{"compound": "C9H7Mo2N7O6", "space_group": "P-1, No. 2", "method": "r2SCAN + spin-orbit coupling", "spin-splitting energy ΔE (VB) [meV]": 0.00, "spin-splitting coefficient αVB [eV Å]": 0.00, "SOC-induced conduction-band spin splitting [meV]": 0.00, "conduction-band spin-splitting coefficient α [eV Å]": 0.00}
{"compound": "EuCu5", "space_group": "P6/mmm, No. 191", "method": "DFT (r2SCAN)", "absorptive part ε2 of the interband dielectric function averaged from 800 to 2500 nm": 43}
{"compound": "CeRh2Si2", "space_group": "I4/mmm, No. 139", "method": "DFT (r2SCAN)", "unscreened plasma energy of the conduction electrons [eV]": 2.30, "lowest unscreened intraband plasma energy over electric-field directions [eV]": 2.17, "lowest volume plasmon energy Ep [eV]": 15.28, "plasmonic figure of merit −ε′/ε″ at 633 nm": 0.16, "fraction of incident sunlight absorbed by an opaque specimen [%]": 43, "T_vis of a 10 nm film [%]": 30}
{"compound": "Ti5B2P", "space_group": "I4/mcm, No. 140", "method": "DFT (r2SCAN)", "N(EF) [per eV per atom]": 0.67}
{"compound": "Sc2Cr4Si5", "space_group": "Ibam, No. 72", "method": "DFT (r2SCAN)", "magnetic moment per atom [μB/atom]": 0.00}
{"compound": "CsZn4Sb3O12", "space_group": "R3, No. 146", "method": "DFT (r2SCAN)", "calculated direct gap Eg^dir [eV]": 2.56, "calculated E_gap with SO coupling [eV]": 2.34}
{"compound": "TiCrAs2", "space_group": "P-3m1, No. 164", "method": "DFT (r2SCAN)", "avg. Bader charge (Ti) [e]": 1.46, "avg. Bader charge (Cr) [e]": 0.97, "avg. Bader charge (As) [e]": -1.22}
{"compound": "Cs2TcH9", "space_group": "P-62m, No. 189", "method": "DFT (r2SCAN)", "E_above_hull [meV/atom]": 0.0, "cohesive energy of the solid [eV atom⁻¹]": 2.67, "crystallographic density Dx [g/cc]": 3.24}